Simulation summary

compound, space group, functional, result
Ca3CoO5, No. 130, r2SCAN+U, formation enthalpy -2.48 eV atom⁻¹
double perovskite Ba2CoReO6, -, r2SCAN, mean atomic volume 13.1 Å^3/atom